| compound | space group | functional | elastic stiffness coefficient c<sub>44</sub> [GPa] | Hill-averaged Poisson ratio | isotropic aggregate V<sub>P</sub> [km/s] | polycrystalline shear wave velocity [km/s] | elastic-constant Debye temperature T<sub>D</sub> [K] |
|---|---|---|---|---|---|---|---|
| ruthenium nickel silicide (Ru<sub>3</sub>NiSi<sub>8</sub>) | R-3m | PET-OMat-S (machine-learned potential) | 41.54 | 0.414 | 5.957 | 2.276 | 313.1 |